Task: estimate the r²SCAN result for the (110) surface of Heusler Ni2NbGa [Fm-3m] (ending in Ni2NbGa over Ni2NbGa).
Answer: WF 4.38 eV

Task: estimate the r²SCAN result for the (100) surface of Ta4Nb5In [P4/mmm] (ending in 5 Nb over Ta4In).
Answer: WF 3.77 eV

Task: estimate the r²SCAN result for the (211) surface of LaCu7O12 [Im-3] (ending in O over LaCu (out of LaCu3), O, O and O).
Answer: WF 5.25 eV

Task: estimate the r2SCAN+rVV10 result for a (100)-oriented Nd3Au3Bi4 surface [I-43d] (top layer NdAu, then 2 Bi).
Answer: WF 3.73 eV

Q: What does r²SCAN give for the (001) surface of IrAu4Zn5 [P4/mmm] (ending in half a plane of Zn over Au, Zn, Au, Zn and Ir)?
A: The WF is 4.27 eV.

Q: What does r²SCAN give for a (110)-oriented Y12Ni6Pb surface [Im-3] (top layer half a plane of Pb, then YNi)?
A: The WF is 3.50 eV.

Q: What does r²SCAN give for the (0001) surface of Ba4SrGa5Sn [P-6m2] (ending in BaGa over 3 Ga)?
A: The WF is 2.26 eV.

Task: estimate the r²SCAN result for a (100)-oriented MgNb2S4 surface [Pnnm] (top layer 2 S, then MgNb2).
Answer: WF 4.83 eV

Q: What does r²SCAN give for a (10-10)-oriented 8H-SiC surface (top layer SiC (out of Si3C3), then Si2C2 (out of Si3C3) and Si2C2)?
A: The WF is 4.94 eV.
Measurements on SiC (phase not stated) find a work function of 3.5 eV (effective Richardson value, thermionic emission).

Task: estimate the r²SCAN result for a (010)-oriented VB3 surface [C2/m] (top layer VB3, then VB3).
Answer: WF 4.88 eV

Q: What does r²SCAN give for a (100)-oriented Sc2Ir5SiB2 surface [P4/mbm] (top layer Sc, then Ir)?
A: The WF is 4.53 eV.

Q: What does r²SCAN give for the (101) surface of YFe6Ga6 [Immm] (ending in half a plane of Ga over Ga and 4 Fe)?
A: The WF is 4.35 eV.

Q: What does r²SCAN give for a (001)-oriented Mg5Pt4Au surface [P4/mmm] (top layer half a plane of Au, then Mg)?
A: The WF is 4.37 eV.

Task: estimate the r²SCAN result for the (101) surface of ErFe4Al8 [I4/mmm] (ending in Al over ErFe2Al2).
Answer: WF 4.13 eV

Q: What does r²SCAN give for a (110)-oriented Nb6RuPd surface [Pm-3] (top layer half a plane of Nb, then 2 Nb and RuPd)?
A: The WF is 3.91 eV.

Task: estimate the r²SCAN result for a (0001)-oriented Ca2NiAl3 surface [P6_3/mmc] (top layer Ni, then Ca).
Answer: WF 2.42 eV

Task: estimate the r²SCAN result for a (001)-oriented Zr2Sb surface [I4/mmm] (top layer Zr, then Sb).
Answer: WF 3.26 eV

Q: What does r²SCAN give for a (0001)-oriented Ti10Si7 surface [P-31m] (top layer half a plane of Ti2Si, then 3 Si)?
A: The WF is 3.95 eV.

Q: What does r²SCAN give for the (101) surface of GdSnO [P4/nmm] (ending in Sn over O)?
A: The WF is 3.90 eV.

Q: What does r²SCAN give for a (10-11)-oriented Ba4YMn3O12 surface [R-3m] (top layer Ba, then O, 2 O, Ba, O and 2 O)?
A: The WF is 4.00 eV.

Q: What does r²SCAN give for a (101)-oriented Be2SnSiP4 surface [I-4] (top layer P, then Be and P)?
A: The WF is 5.45 eV.

Q: What does r²SCAN give for a (100)-oriented Zr6Zn5Ga surface [Immm] (top layer Zr6Zn5Ga, then Zr6Zn5Ga)?
A: The WF is 4.15 eV.

Q: What does r²SCAN give for a (111)-oriented GdCu4In surface [F-43m] (top layer Gd, then Cu)?
A: The WF is 2.83 eV.

Q: What does r²SCAN give for a (10-10)-oriented La5Pb3 surface [P6_3/mcm] (top layer Pb, then La)?
A: The WF is 3.78 eV.